Simulation summary

Compound & Space group & System & Method & Computed electronic band gap [eV] \\
\hline
Zr3In & - & slab model of the (0001) surface, around 10 Å in thickness & r2SCAN & 0.00 \\
Nb4GaSb2 & I4/mcm & - & HISS & 0.00 \\